Compound; Space group; System; observed; Functional; Remark; Result
O4PSc; No. 65; -; -; GGA-PBEsol; -; bulk modulus B0 227 GPa
Cu2I4Zn; No. 111; -; -; MS-B86bl; doubtful; electron band mass 0.25 m_0
Hf2Rh3Y; No. 123; -; -; r²SCAN; -; density of electronic states g(E) within roughly 0.2 eV on either side of the Fermi level 0.737 states/eV per atom
SrCaNBr; R-3m; -; -; HSE; -; calculated bandgap energy 3.2 eV
CoW; No. 123; -; -; PBEsol+DMFT; -; "largest lasting magnetic moment of any d shell in the paramagnetic regime 0.150 μ_B; highest instantaneous on-site magnetic moment of the d electrons 1.470 μ_B; quasiparticle mass enhancement 1/Z 1.277"
CdIn6Y3Zn2; No. 12; -; -; HSE; without LO-TO splitting; highest phonon wavenumber at q = 0 (without LO–TO splitting) 186 cm⁻¹
B2NP; No. 115; -2% [001] uniaxial strain; -; r²SCAN; -; calculated bandgap energy 0.6 eV
As2Te5; No. 12; -; -; r2SCAN+SOC; doubtful: it includes the strain energy of another functional's geometry; E_f 0.1 eV atom⁻¹
CdO5Ti2; No. 63; -; -; SevenNet-0 (machine-learned potential); -; E_f -2.6 eV atom⁻¹
Pb7Si; R3m; -; -; LDA; without LO-TO splitting; highest phonon wavenumber at q = 0 (without LO–TO splitting) 275 cm⁻¹
O4PtSrZn; No. 10; -; -; GGA-PBEsol; -; "transverse sound velocity vt of the polycrystalline aggregate 2.574 km/s; elastic Debye temperature θD 358.5 K"
CuGaV2; No. 123; -; -; HSE; -; bulk modulus B0 175 GPa
PbS3SeZn2; No. 8; -; -; PET-MAD-S 1.6+D3(BJ) (machine-learned potential); -; atomic volume 24 Å³ per atom
CuLa2LiO2Se2; No. 115; -; -; GGA-PBEsol; -; static relative permittivity 19
N3WY; No. 161; -1% [11-20] uniaxial strain; -; TASK; -; calculated smallest direct gap 2.141 eV
wurtzite GaP; No. 186; -; "GaP (sphalerite, F-43m): refractive index 3.2; GaP (zincblende, F-43m): electronic permittivity 9.11 (300 K, derived from refractive index data)"; GGA-PBEsol; doubtful; "orientationally averaged electronic relative permittivity εr,∞ 10.37; polarization-averaged long-wavelength refractive index 3.220"